Calculated properties

Within DFT-r2SCAN, Fe3 Zn1 in Fm-3m (at 5 GPa) is found to have a net spin moment of 1.92 Bohr magnetons per atom.
Within DFT-r2SCAN, Mn1 O5 Sn2 in Cmcm is found to have a net spin moment of 0.00 Bohr magnetons per atom.